Task: estimate the r²SCAN result for Fr3MnH6 in Fm-3m.
Answer: N(E$_F$) including spin-orbit coupling 0.21 per eV per atom

Task: estimate the r2SCAN+rVV10 result for Ra$_5$GeBr$_5$ in C2/m.
Answer: N(E$_F$) including spin-orbit coupling 0.35 per eV per atom